Calculated properties

- ordered MgBr₀.₅I₁.₅ [#6], freestanding sheet, layer count 3: HSE06+D3 calculated band gap 4.59 eV
- VNi₈ [#139], (110) surface, film 10.4 angstroms in thickness: r²SCAN net spin moment 0.31 μ_B/atom
- Ba2Ca3Ag2 [C2/m], (001) surface, 8.8 Å film: r2SCAN+SOC density of states within about 0.2 eV of the Fermi energy 0.845 states/eV per atom
- MnPt₇Si₂ [#139]: r2SCAN+rVV10 (remark: not the ground state) net spin moment 0.45 μ_B/atom
- VNbO4 [Pbcn]: GGA-PBEsol incompressibility 242 GPa
- Ag₃Al₄ [#166], (11-20) surface, film 7.4 angstroms in thickness: r²SCAN vacuum work function 4.29 eV
- HfFeIrGa [F-43m], (110) surface, 4.3 Å film: GGA-PBEsol surface formation energy 2.05 J m-2
- cinnabar CdTe, Ru substitutional on Cd, 1 of 12 replaced: PBEsol+DMFT maximum dynamically screened moment of a d shell in the paramagnetic state 1.672 Bohr magnetons, max. d-shell μ_inst 2.009 Bohr magnetons